We ran scalar-relativistic LDA on an isolated system of one neutral fluorine atom and one neutral technetium atom (most stable electronic state found, E = 0 for the dissociated atoms) (remark: not checked against measurements) and found that its energy relative to the separated atoms at R = 1.1 Å is 22.93 eV, its energy relative to the separated atoms at R = 1.2 Å is 11.46 eV, its energy relative to the separated atoms at R = 1.3 Å is 4.516 eV, its energy relative to the separated atoms at R = 1.4 Å is -0.059 eV, its energy relative to the separated atoms at R = 1.5 Å is -3.072 eV and its energy relative to the separated atoms at R = 1.6 Å is -4.716 eV.